| compound | symmetry | system | functional | remark | result |
|---|---|---|---|---|---|
| reaction 2 NiCp(NO)(g) + 5/2 [AlH(CH3)2]2(g) → Ni2Al3(s) + 2 AlCp(g) + 2 CO(g) + 3/2 H2(g) + N2(g) + 8 CH4(g) | - | - | optB88-vdW//rev-vdW-DF2 | this method missed its lab check, putting depositions too far uphill | electronic reaction energy ΔEr -5.63 eV; free energy of reaction, ΔGr, at 200 °C and a partial pressure of 1 bar for each gas -11.30 eV; free energy of reaction, ΔGr, at 300 °C and a partial pressure of 1 bar for each gas -12.44 eV; free energy of reaction, ΔGr, at 400 °C and a partial pressure of 1 bar for each gas -13.55 eV |
| ZnO | - | silver at the zinc position (Ag_Zn), most stable geometry for each charge state | HSE06 | a doubtful electronic state; it may have changed its form; not checked against measurements | CTL (+1/0) referenced to the valence band edge, -2% in-plane biaxial strain on (001) 0.129 eV; thermodynamic transition level (+1/0) relative to the valence band maximum, uniaxial stress along [100] giving +1% strain, energetically preferred orientation 0.296 eV |
| an N vacancy near the interface of Si3N4 on the polar faces of Al0.25Ga0.75N | - | 1.4 Å into the amorphous Si3N4 from interface 2, the N face, (000-1), of Al0.25Ga0.75N against Si3N4, total charge +1, reaction: the N vacancy + H2 → 2 H on its cations | HSE06 + transition-state theory with a kT/h prefactor | one path at one site in one model; the bonds that change differ from those named; not checked against measurements | decadic logarithm of the ZPVE-corrected rate constant of the reverse reaction in s⁻¹ at 125 °C -0.8; decadic logarithm of the ZPVE-corrected rate constant of the reverse reaction in s⁻¹ at 400 °C 5.1 |
| amorphous In-Zn oxide (In:Zn = 5:1) | - | In atom (with a share of the trapped electrons; neighbours O at 2.20, 2.24, 2.25 and 2.26 Å; nearest metal In at 2.98 Å; 2.81 Å from the defect) at interstitial H (charge -1; as a hydroxyl; nearest metals Zn at 2.5 Å, Zn at 2.7 Å, In at 2.8 Å, In at 2.8 Å and In at 2.9 Å) | LAK on r2SCAN geometries | such values missed their lab check, which had only other elements; a learned potential made the glass; it may ionize in a larger cell; metals trap two of the electrons, and in HSE06 such forms are almost never as stable as charge +1 | quadrupole coupling constant C_Q of ¹¹⁵In 116 MHz; quadrupolar asymmetry parameter ηQ 0.78 |
| Pt(111)/wz-AlN(0001)/Pt(111) heterostructure under short-circuit conditions | - | 8 cation planes thick, fcc Pt strained to fit the film, abrupt single-domain model, with 1/3 N added for each outermost cation at its top interface, polarized toward the top interface | PBEsol on r2SCAN+rVV10 geometries | not checked against measurements; an electrode reconstructed; an electrode reconstructed in the reference capacitor | change in conduction band offset at the top electrode relative to the stoichiometric interface -0.39 eV |
| interstitial H near the a-La2O3/a-SiO2 interface | - | 2.4 Å inside a-SiO2 from interface 1, coordinated by 1 O (q = +1) or 1 Si (q = -1) | TASK | one site in one model; a metastable level in HSE06; includes a wider rearrangement of the stack; not converged with the cell's size; the same calculation in HSE06 missed its lab check | 0/-1 CTL referenced to the VBM of amorphous La2O3 1.51 eV |
| monoclinic HfO2 | P21/c | Lu on Hf's site next to interstitial Cu, charge -1, spin 1/2, about C1 symmetry, nucleus: Cu with 4 O at 1.96 to 2.34 Å, 3 Hf at 2.59 to 2.74 Å and 1 Lu at 2.64 Å, part of the defect and with the most spin | PBEsol on HSE06 geometries | transition-metal guests' couplings missed their lab check; this charge is never the stable one | Fermi contact contribution to the ⁶³Cu hyperfine coupling 1873 MHz; anisotropic part (A∥ − A_iso)/2 of the ⁶³Cu hyperfine interaction 37.4 MHz |
| Rh(CH2CHCH2)(CO)2(a) → Rh(CH2CHCH)(CO)2(a) + H(a) on the Rh(211) surface with a preadsorbed oxygen density of 7.5 atoms/nm² | - | surface cell area 1.07 nm² | rev-vdW-DF2 | the layer rearranges into a higher form than its reference, and a lower one may exist | length of the breaking C-H bond in the transition state 1.72 angstrom; magnitude of the TS imaginary frequency with the slab atoms held fixed 626 cm⁻¹; net Bader charge of the adsorbate at the transition state -0.05 e; E_ZPE(TS) − E_ZPE(IS) -0.13 eV |
| V2N | P-31m | Zr migration by the vacancy mechanism, on V's site, paired with a vacancy of V | r2SCAN | not checked against measurements; activation energies built on it missed their lab check | migration energy along [001] 2.62 eV; upper-bound activation energy for migration in three dimensions 2.66 eV; maximum saddle-point energy of the dopant-moving jumps, with the lowest dopant–vacancy pair as zero 1.85 eV |
| (Zn, Ti)-codoped w-AlN with Zn on 8.33% and Ti on 8.33% of cation sites | - | ε = -3% (biaxial), (0001) film, Al40Zn4Ti4N48 SQS supercell, collective wurtzite-to-wurtzite inversion via the layered-hexagonal geometry | r2SCAN+rVV10 | - | mean anion displacement relative to the cations 1.281 angstrom; effective anion charge averaged over the switching path -2.90 e |
| Pt_6 cluster on β-Si3N4(10-10) with 4.5 NH2 and 4.5 NH groups per nm² | - | lowest-lying isomer found, unreacted with the support | HSE06+D3(BJ)//r2SCAN+rVV10 | the same calculation in r2SCAN+rVV10 missed its lab check; a lower flat form between the capping groups may have been missed; rests on an intact structure that is metastable against reacting with the surface; the flat form isn't level | average binding energy per atom of the supported cluster, free-atom reference (positive = bound) 3.97 eV; fragmentation energy into adsorbed clusters of 4 and 2 atoms 2.76 eV |
| sixfold-coordinated site on ScF3(100) | - | reaction Sc* + 3 F* + CO(g) → Sc vacancy + ScF3(CO)(g) at a top Sc atom (originally bonded to 6 F), 1.62 nm² surface cell | RPBE//r2SCAN+rVV10 | not checked against measurements; includes a rearrangement of the surface; the vacancy's form may be peculiar to r2SCAN+rVV10 | overall energy of reaction per atom etched 3.75 eV |